First-principles data

RPBE//rev-vdW-DF2 run on acac loss from adsorbed RuO(acac), giving RuO* + acac*, on Ru(0001), acac: acetylacetonate (remark: this method puts whole depositions too far uphill) finished: surface reaction energy ΔE, each adsorbate in its own cell = -0.07 eV
rev-vdW-DF2 run on CHCHCH* dissociation into C₂H₂* and CH* on Mo(110) (remark: not checked against measurements) finished: surface reaction energy ΔE, each adsorbate in its own cell = -1.16 eV
rev-vdW-DF2 run on *AlH(CH₃)₂ + *TiCl₄ → *AlH(CH₃)₂Cl + *TiCl₃ on Al-terminated Al₃Ti(110) (remark: this method puts whole depositions too far uphill) finished: surface reaction energy ΔE, each adsorbate in its own cell = 0.29 eV
rev-vdW-DF2 run on conversion of surface-bound RhCl(CO)₂ and AlH₂ into surface-bound Rh(CO)₂ and AlH₂Cl on Rh(111) (remark: this method puts whole depositions too far uphill; a bond is so stretched that an adsorbate may be little more than its pieces) finished: surface reaction energy ΔE, each adsorbate in its own cell = -0.85 eV
ωB97M-V//r²SCAN+rVV10 run on a-SiO₂ slab with 4.1 surface OH per nm², reaction O-H* + Ir(acac)3 → O-Ir(acac)2* + Hacac (Ir(acac)3 = tris(acetylacetonato)iridium) at a full inhibitor layer of (dimethylamino)trimethylsilane (bound by SiMe3(NMe2) + H* → SiC3H9* + C2H7N; 2.8 per nm²), less one molecule per cell,, 1.45 nm² cell (remark: not checked against measurements; one patch of a glass that a learned potential made; the slab has a lower form) finished: ΔE, separated reactants → adsorbed products = -0.01 eV, ΔE, separated reactants → separated products = 1.24 eV
ωB97M-V//r²SCAN+rVV10 run on H-covered Si(001)-2×1, reaction SnCl4(g) + H* → SnCl3* + HCl(g) (exchange with a surface group; the two bonds swap partners) at a surface Si atom, 2.36 nm² cell (remark: not checked against measurements; other bonds change too) finished: energy of reaction between isolated reactants and isolated products = -0.39 eV, ΔE_rxn from the separated reactants to the adsorbed products, prior to desorption = -0.66 eV, product desorption energy = 0.26 eV
optB88-vdW//rev-vdW-DF2 run on C–N bond cleavage in chemisorbed CN, leaving C and N adatoms on Ir(211) (remark: not checked against measurements) finished: surface reaction energy ΔE, each adsorbate in its own cell = -0.16 eV
optB88-vdW//r²SCAN+rVV10 run on TiN(111), with a full layer of O in the places of the next N, and H on one O in three, reaction Mo(CO)6 → Mo(CO)5* + CO, 0.93 nm² cell (remark: not checked against measurements) finished: ΔE, separated reactants → adsorbed products = -0.12 eV, ΔE, separated reactants → separated products = 0.26 eV, by-product desorption energy = 0.38 eV
HSE06-D3(BJ)//r²SCAN+rVV10 run on a-Al₂O₃ slab with 7.2 surface OH per nm², reaction [C6H6N]* + Ru(tmm)(CO)3 → [C6H6N]Ru(tmm)(CO)2* + CO (Ru(tmm)(CO)3 = tricarbonyl(trimethylenemethane)ruthenium) at a full inhibitor layer of aniline (bound by aniline + OH* → C6H6N* + H2O; 4.5 per nm²), less one molecule per cell,, 1.11 nm² cell (remark: not checked against measurements; one patch of a glass that a learned potential made; the slab has a lower form) finished: ΔE, separated reactants → adsorbed products = 0.92 eV, ΔE, separated reactants → separated products = 1.07 eV